Simulation summary

| crystal | symmetry | system | theory | remark | result |
|---|---|---|---|---|---|
| bare (110) surface of InP | - | band of the Mo-P stretch of P bonded to three In and Mo (mixed with the motion of the slab's own bonds; one mode per cell) at the reacting site after the step MoO2Cl2 → MoO2Cl* + Cl*, 1.5 nm² supercell | r2SCAN+rVV10 | the product may have lower forms | harmonic wavenumber 402 cm-1 |
| wurtzite ZnO | P63mc | Si–vacancy complex (Si_Zn–V_Zn), charge 0, C1 symmetry, local vibrational mode: the highest of 5 found about its light atoms, mainly a stretch of O-Si | r²SCAN | its lab check passed, but had no case like this; further local modes may be missing | harmonic wavenumber 933 cm-1; harmonic wavenumber (³⁰Si in place of ²⁸Si at the defect's Si) 921 cm-1; harmonic wavenumber (¹⁸O in place of ¹⁶O at an O 1.62 Å from the defect's Si) 905 cm-1 |
| otherwise hydrogen-saturated 2×1 silicon (001) surface | - | band of the rock of GeH3 bonded to Ge (2 modes per cell) at the reacting site after the step Ge2H6(g) → Ge2H5* + H* (at the two atoms of one dimer (bare Si and bare Ge)), 2.4 nm² supercell | r2SCAN+rVV10 | the product may have lower forms | harmonic wavenumber (intensity-weighted mean) 459 cm-1; harmonic wavenumber with D in place of H 337 cm-1 |
| HfSiO4 | I41/amd | B on Si's site next to La on Hf's site, charge 0, Cs symmetry, local vibrational mode: the 3rd highest of 3, in a phonon gap | PBEsol at r2SCAN's lattice | its lab check passed, but had no case like this | harmonic wavenumber 727 cm-1 |
| amorphous InGaZnO4 with a surface OH density of 6.9 nm⁻² | - | gain peak (mostly the symmetric C-H stretch of CH3 bonded to Al) in the infrared difference spectrum (after less before, reacting groups only, field normal to the surface, 20 cm-1 line width) of the step O-H* + AlMe3 → O-AlMe2* + CH4, 1.2 nm² supercell | r2SCAN+rVV10 | such values missed their lab check in r2SCAN+rVV10; one small patch, and a learned potential made the glass; the product may have lower forms | harmonic wavenumber 2985 cm-1 |
| uncovered (0001) face of ruthenium | - | band of the skeletal bend at N bonded to two C and two Ru (mixed with the antisymmetric Ru-N stretch of N bonded to two C and two Ru; skeletal bend at Ru bonded to N and 9 Ru; the lower in wavenumber of 2 such; one mode per cell) at the reacting site after the step SiMe3* → SiMe2* + Me* (earlier: SiMe3(NMe2) dissociates at its bond to NMe2), 1.0 nm² supercell | r2SCAN+rVV10 | such values missed their lab check in r2SCAN+rVV10; the product may have lower forms | harmonic wavenumber 413 cm-1; harmonic wavenumber with D in place of H 370 cm-1 |
| ordered Hf0.5Zr0.5O2 | Pc | C–Si complex (C_O–Si_Hf), polar orthorhombic phase, Hf and Zr in alternate (001) planes, charge -2, at a 4-fold site of O, C1 symmetry, local vibrational mode: the 3rd highest of 3 | RPBE at r2SCAN's lattice | its lab check passed, but had no case like this; the structure may be metastable in r2SCAN; may lie within the host's longitudinal optical band | harmonic wavenumber 778 cm-1 |
| hydroxylated α-Al2O3(0001) (15.3 bridging OH/nm²) | - | band of the bend of OH bonded to two Al (the highest in wavenumber of 4 such; one mode per cell) at the reacting site after the step O-H* + MoCl5 → O-MoCl4* + HCl, 1.4 nm² supercell | r2SCAN+rVV10 | such values missed their lab check in r2SCAN+rVV10; the product may have lower forms | harmonic wavenumber 966 cm-1; harmonic wavenumber with D in place of H 736 cm-1 |
| amorphous SiO2 with a surface OH density of 4.1 nm⁻² | - | band of the symmetric N-C stretch of CH3 bonded to N (one mode per cell) at the reacting site before the step O-H* + (O)2Hf(C5H5)(NMe2)* → (O)3Hf(C5H5)* + HNMe2 (earlier: HfCp(NMe2)3 binds at O-H and loses NMe2 as HNMe2, then the grafted group loses NMe2 as HNMe2 to another O-H), 1.5 nm² supercell | r2SCAN+rVV10 | such values missed their lab check in r2SCAN+rVV10; one small patch, and a learned potential made the glass | harmonic wavenumber 968 cm-1; harmonic wavenumber with D in place of H 838 cm-1 |
| h-BN | P63/mmc | O–H complex (O_N–H_i), at the measured lattice, charge +1, Cs symmetry, local vibrational mode: the only one, mainly a stretch of B-H | PBEsol | - | harmonic wavenumber (96-site cell, one k-point) 1694 cm-1 |
| uncovered (111) face of rhodium | - | band of the Ti-Cl stretch of Cl bonded to Ti (one mode per cell) at the reacting site after the step TiCl4 → TiCl3* + Cl*, 1.0 nm² supercell | PBEsol | such values missed their lab check in r2SCAN+rVV10; the product may have lower forms | harmonic wavenumber 437 cm-1 |
| C-type Y2O3 | - | N on the O site (N_O), charge +4, C1 symmetry, local vibrational mode: the 2nd highest of 3, an asymmetric O-N-O stretch | PBEsol at r2SCAN's lattice | its lab check passed, but had no case like this | harmonic wavenumber 919 cm-1 |
| bare Cu(111) | - | band of the bend of CH bonded to two C and Cu (mixed with the C-C stretch of CH bonded to two C and Cu; the 4th highest in wavenumber of 8 such; 2 modes per cell) at the reacting site after the step RuCp2 → Ru(C5H5)* + C5H5*, 0.9 nm² cell | rev-vdW-DF2 | such values missed their lab check in r2SCAN+rVV10; the product may have lower forms | harmonic wavenumber (intensity-weighted mean) 967 cm-1 |
| wurtzite AlN | P63mc | Li–H complex (Li_Al–H_i), charge -1, C3v symmetry, local vibrational mode: the 2nd highest of 2, mostly of atoms other than the defect's H and Li, in a phonon gap | r²SCAN | its lab check passed, but had no case like this | harmonic wavenumber 600 cm-1 |
| zinc-blende AlAs | F-43m | Si on Al's site next to Si on Al's site, charge 0, Cs symmetry, local vibrational mode: the 2nd highest of 6 found about its light atoms, in a phonon gap | PBEsol at r2SCAN's lattice | its lab check passed, but had no case like this; the defect has a further local mode, which wasn't calculated | harmonic wavenumber (64-site cell, one k-point) 315 cm-1 |
| wurtzite GaN | P63mc | Fe on Ga's site next to Li on Ga's site, charge -2, Cs symmetry, local vibrational mode: the 3rd highest of 9, mainly a stretch of N-Li, in a phonon gap | PBEsol at r2SCAN's lattice | its lab check passed, but had no case like this | harmonic wavenumber 510 cm-1 |
| clean (2 × 1) Ge(001) surface | - | band of the twist of SiH2 bonded to C and Ge (mixed with the rock of CH3 bonded to Si; one mode per cell) at the reacting site after the step SiH3CH3(g) → SiH2CH3* + H* (at the two atoms of one dimer (bare Ge and bare Ge)), 2.6 nm² supercell | PBEsol | the product may have lower forms | harmonic wavenumber 568 cm-1 |
| periclase (MgO) | - | B on the Mg site (B_Mg), charge +1, C3v symmetry, local vibrational mode: the 2nd highest of 3, mostly of atoms other than the defect's B | RPBE at r2SCAN's lattice | its lab check passed, but had no case like this | harmonic wavenumber 835 cm-1 |
| zinc-blende ZnSe | - | Al–H complex (Al_Zn–H_i), charge 0, C3v symmetry, local vibrational mode: the highest of 3, mainly a stretch of Al-H | HSE06 at r2SCAN's lattice | - | harmonic wavenumber (64-site cell, one k-point) 1704 cm-1 |
| hexagonal La2O3 | - | N–Si complex (N_O–Si_La), charge 0, at a 4-fold site of O, C1 but nearly Cs symmetry, local vibrational mode: the 3rd highest of 5 | RPBE at r2SCAN's lattice | its lab check passed, but had no case like this | harmonic wavenumber 740 cm-1 |
| β-Si3N4(0001) with 6.0 NH2/nm² and 6.0 NH/nm² | - | band of the N-C stretch of CH3 bonded to N (mixed with the N-C stretch of CH2 bonded to C and N; C-C stretch of CH3 bonded to C; the highest in wavenumber of 3 such; one mode per cell) at the reacting site after the step N-H* + Hf(NEtMe)4 → N-Hf(NEtMe)3* + HNEtMe, 1.5 nm² supercell | rev-vdW-DF2 | such values missed their lab check in r2SCAN+rVV10; the product may have lower forms | harmonic wavenumber 1104 cm-1 |
| uncovered (111) face of iridium | - | band of the C-C stretch of CH bonded to two C and Co (the lower in wavenumber of 2 such; one mode per cell) at the reacting site after the step CoCp(CO)2 → Co(C5H5)(CO)* + CO*, 1.0 nm² supercell | rev-vdW-DF2 | such values missed their lab check in r2SCAN+rVV10; the product may have lower forms | harmonic wavenumber 1112 cm-1 |
| 4H-SiC(0001) passivated with one OH group per surface silicon | - | gain peak (mostly the O-H stretch of hydrogen-bonded OH bonded to Si; the lower in wavenumber of 2 such) in the infrared difference spectrum (after less before, reacting groups only, field normal to the surface, 20 cm-1 line width) of the step O-H* + Hf(NMe2)4 → O-Hf(NMe2)3* + HNMe2, 1.0 nm² supercell | r2SCAN+rVV10 | an idealized termination; the product may have lower forms | harmonic wavenumber 2372 cm-1 |
| hydroxylated monoclinic HfO2(-111), with 2.3 terminal OH and 2.3 bridging OH per nm² | - | band of the Hf-O stretch of OH bonded to two Hf (mixed with the bend of OH bonded to two Hf; one mode per cell) at the reacting site after the step O-H* + O-Hf(OH)3* → (O)2Hf(OH)2* + H2O (earlier: HfCl4 binds at O-H and loses Cl as HCl, then H2O replaces the grafted group's Cl with OH, releasing HCl (three times)), 1.3 nm² cell | r2SCAN+rVV10 | such values missed their lab check in r2SCAN+rVV10; the product may have lower forms | harmonic wavenumber 545 cm-1 |